| Compound | Space group | Functional | Bulk modulus K [GPa] |
|---|---|---|---|
| HgAlSBr | P3m1, no. 156 | rVV10 | 23 |